regular Hf-O bond near the interface of HfO2/nitrided SiO2 on Si(001), 1.1 Å into the amorphous SiO2 from interface 2, the first interface of SiO2 with HfO2, total charge 0, reaction: Hf-O + H2O → Hf-OH + H-O by HISS + transition-state theory with a kT/h prefactor (remark: one path at one site in one model; no saddle lies above both ends; not checked against measurements) -> log10 of the zero-point-corrected forward rate per second (at 125 °C) -14.7, log10 of the zero-point-corrected forward rate per second (at 400 °C) -3.2